Simulation summary

Crystal  Symmetry  Case  Functional  Remark  Result
Co$_2$Zn$_{11}$  I$\bar{4}$3m, no. 217  -  r2SCAN  -  enthalpy of formation -0.1 eV atom⁻¹
CuMnTeO$_6$  C2, no. 5  -  r2SCAN+U  the magnetic order is undecided  magnetic moment per atom 0.2 μ_B/atom
NaMoO$_3$  Cmcm, no. 63  (151) surface  r2SCAN  -  vacuum work function 3.8 eV
chalcopyrite MgSiAs2  I-42d  -  r2SCAN, Reuss's bound at 300 K  -  r2SCAN Reuss-averaged bulk modulus at 300 K 63.5 GPa
PbSn$_2$Te$_4$  R$\bar{3}$m, no. 166  -  r2SCAN+rVV10  -  density ρ 7.00 g/cm3; decomposition energy (negative if stable) 27 meV atom⁻¹; cohesive energy E$_c$ 3.15 eV atom⁻¹; D(E$_F$) 0.45 per eV per atom
CaMgCl$_4$  I4$_1$/a, no. 88  -  r2SCAN+rVV10  -  magnetic moment per atom 0.0 μ_B/atom
Cd2Ge2AsP3  C2  -  r2SCAN  -  volume 23 Å³ per atom
HfZr$_2$Pd$_2$  P4/nmm, no. 129  (110) surface, slab: large  r2SCAN  -  E$_{ads}$(H) from r2SCAN -1.01 eV
Pt3In2P2  R-3m  neutral In vacancy  r2SCAN+rVV10  -  change in net magnetic moment per vacancy 0.00 μB
Si7C  P-43m  -  r2SCAN  -  magnetic moment per atom 0.0 μ_B/atom
Ca3LaSb3  R-3  -  r2SCAN+rVV10  -  enthalpy of formation -1.2 eV atom⁻¹
AlTi$_{15}$O$_{32}$  Amm2, no. 38  -  r2SCAN+U  -  volume 11 Å³ per atom